Q: What does PET-OMAD-S (machine-learned potential) give for CdPbPAs in R3m?
A: The G_VRH is 16.05 GPa, the E_Hill is 43.25 GPa, the stiffness matrix element C11 is 84.71 GPa, the stiffness matrix element C12 is 43.64 GPa, the stiffness matrix element C13 is 23.76 GPa and the stiffness matrix element C33 is 76.84 GPa.

Q: What does PET-OMat-S (machine-learned potential) give for ordered Sr₀.₅Ca₁.₅Pt₃Cu in #160?
A: The G_VRH is 47.79 GPa, the E_Hill is 125.1 GPa, the maximum zone-centre vibrational frequency of the computational cell is 226.8 cm-1, the E_mix (ref. Ca₂Pt₃Cu and Sr₂Pt₃Cu, both R3̄m) is 4.655 meV per atom, the isotropic Poisson ratio (VRH) is 0.309 and the longitudinal acoustic velocity (polycrystalline average) is 3.955 km s⁻¹.